* W(NH3)O3 (space group P1): r²SCAN+rVV10 calculated least direct gap 3.00 eV